* zinc-blende GaAs [F-43m], silicon–vacancy defect pair (Si<sub>As</sub>–V<sub>As</sub>), spin-polarized, total moment 0 μB at charge state +2 and 1 μB at charge state +1: HSE06 (remark: one charge is never the lowest (negative U)) ε(2+/+) − E<sub>v</sub> 0.45 eV, E<sub>c</sub> − ε(2+/+) 0.90 eV
* diamond cubic Si [Fd-3m], Bi on Si's site next to C on Si's site, net spin 0 μB at charge +1 and 1 μB at charge 0: r2SCAN (remark: this method missed its lab check) ε(+/0) − E<sub>v</sub> 0.46 eV, E<sub>c</sub> − ε(+/0) 0.32 eV
* wurtzite AlN, beryllium–vacancy defect pair (Be<sub>Al</sub>–V<sub>N</sub>), spin-polarized, total moment 1 μB at charge state +1 and 0 μB at charge state 0: DD-r2SCAN ε(+/0) − E<sub>v</sub> 2.35 eV, E<sub>c</sub> − ε(+/0) 4.30 eV
* an extra Ir atom in organosilicate glass (SiCOH) with one methyl group to each Si, mean over cells' lowest sites: PBEsol on r2SCAN geometries (remark: not checked against measurements; the glass is a bond-switching model) ε(+/0) − E<sub>v</sub> 2.31 eV, ε(0/-) − E<sub>v</sub> 3.21 eV
* corundum (Al<sub>2</sub>O<sub>3</sub>), gallium–hydrogen defect pair (Ga<sub>Al</sub>–H<sub>i</sub>), spin-polarized, total moment 1 μB at charge state 0 and 0 μB at charge state -1: DD-r2SCAN (remark: one charge is never the lowest (negative U)) ε(0/-) − E<sub>v</sub> 5.69 eV, E<sub>c</sub> − ε(0/-) 4.46 eV
* β-Si<sub>3</sub>N<sub>4</sub>, substitutional rhenium impurity at the silicon site (Re<sub>Si</sub>): DD-RSH-CAM (remark: spin-orbit coupling matters here, and is left out; less sure for a partly filled d or f shell) ε(-/3-) − E<sub>v</sub> 5.19 eV, E<sub>c</sub> − ε(-/3-) 1.68 eV, ε(3-/4-) − E<sub>v</sub> 5.88 eV, E<sub>c</sub> − ε(3-/4-) 0.99 eV
* ordered Mg<sub>0.25</sub>Zn<sub>0.75</sub>Se [P-43m], phosphorus interstitial (P<sub>i</sub>), ordered phase of the alloy: G0W0@r2SCAN + r2SCAN relaxation energies (remark: a lower state may be missing; the host's gap may be too narrow; not converged with the cell's size; not checked against measurements) ε(+/0) − E<sub>v</sub> 1.84 eV, ε(0/-) − E<sub>v</sub> 1.92 eV
* B<sub>4</sub>C [Cm], platinum interstitial (Pt<sub>i</sub>): G0W0@r2SCAN + r2SCAN relaxation energies (remark: a lower state may be missing; spin-orbit coupling matters here, and is left out; less sure for a partly filled d or f shell; an unsure finite-size correction; the host's gap may be too narrow; not converged with the cell's size; not checked against measurements) ε(2+/+) − E<sub>v</sub> 0.43 eV